Computed values

Task: estimate the transition-state theory on r2SCAN+rVV10 result for H2O adsorbed on a full inhibitor layer of acetic acid (bound by AcOH + OH* → C2H3O2* + H2O; 3.4 per nm²) on a-SiO2 (4.1 OH/nm²) (10 Pa gas pressure, 1.45 nm² cell) (remark: this method missed its lab check on layers' densities and losses; one patch of a glass that a learned potential made; the slab has a lower form).
Answer: log10 of the equilibrium fractional coverage by the intact molecule, ignoring reactions (250 °C) -6.5